{"formula": "substitutional Mn on the Mo site with an adjacent H adatom in freestanding single-layer 2H-MoTe2", "xc": "hybrid DFT (HSE06)", "remark": "the same atoms are lower as another defect; such sites, shapes and spins missed their lab check", "h_H above the outer atomic plane (q = -2) [Å]": 1.33, "Bader net charge on hydrogen in charge state -2 [e]": -0.26}
{"formula": "adatom of H on free-standing monolayer ZrNCl (β)", "xc": "hybrid DFT (HSE06)", "remark": "the same atoms are lower as another defect; such sites, shapes and spins missed their lab check", "h_H above the outer atomic plane (q = 0) [Å]": 3.50, "Bader net charge on hydrogen in charge state 0 [e]": 0.00, "spin magnetic moment per supercell, charge state -1 [μ_B]": 0.0, "d_min(H–Zr) in charge state -1 [Å]": 1.80, "h_H above the outer atomic plane (q = -1) [Å]": 0.41, "Bader net charge on hydrogen in charge state -1 [e]": -0.45}